DFT (LDA) run on Ga4P3Sb (space group I-42m), (100)-oriented surface, 14.0 Å slab finished: electron affinity χ = 4.67 eV
HISS+SOC run on CdPb5S6 (space group P-3m1), (10-10)-oriented surface, 3.6 Å slab finished: electron affinity χ = 3.63 eV
DFT (r2SCAN) run on O6SrV2 (space group C2/m), (110)-oriented surface, 13.4 Å slab (remark: doubtful: the cells may differ in a second way, such as a distortion that only some of them made, so their differences needn't come from the stated change) finished: electron affinity χ = 4.17 eV
hybrid DFT (HSE06) run on CaAl2Si2-type BaMg2As2 (space group P-3m1), (11-20) surface, 13.4 Å film finished: electron affinity χ = 2.47 eV
HSE12 run on LaNiO4Sr (space group I4mm), (100)-oriented surface, 3.8 Å slab (remark: doubtful: this k-mesh is coarse for a metal) finished: electron affinity χ = 3.83 eV
rVV10 run on HfSe8Zr3 (space group R-3m), isolated sheet, 1-layer finished: electron affinity χ = 5.22 eV
WC run on AlAsGa3P3 (space group Pmm2), (010)-oriented surface, 9.7 Å slab finished: electron affinity χ = 4.34 eV
hybrid DFT (HSE06) run on Al4As3InP2 (space group Imm2), (100)-oriented surface, 8.0 Å slab finished: electron affinity χ = 4.02 eV
PBEsol+U run on F6InVZn (space group P312), (11-20)-oriented surface, 5.3 Å slab finished: electron affinity χ = 2.99 eV
vdW-DF3-opt2 run on Cd2HgS2Se (space group Cmc21), (100)-oriented surface, 18.9 Å slab finished: electron affinity χ = 5.09 eV
DFT (r2SCAN) run on Cl6CsHgTl (space group P312), (11-20)-oriented surface, 13.7 Å slab finished: electron affinity χ = 4.87 eV
HISS run on I5Li2Rb3 (space group Immm), (010)-oriented surface, 12.2 Å slab finished: electron affinity χ = 1.69 eV
DFT (LDA) run on At2Sn (space group P63mc), isolated sheet, 3-layer finished: electron affinity χ = 4.38 eV
HLE17 run on SnPt3S8 (space group P2/m), sheet, 2 layers finished: electron affinity χ = 6.15 eV
DFT (LDA) run on Al2CaSe4, thin (100)-oriented layer, slab thickness of about 7 Å, indexed in the ordered cell, Se atoms nearest the surface replaced with Te finished: electron affinity χ = 3.49 eV
r²SCAN+rVV10 run on half-Heusler AsCdNa, (110)-oriented surface, 18.4 Å slab finished: electron affinity χ = 3.43 eV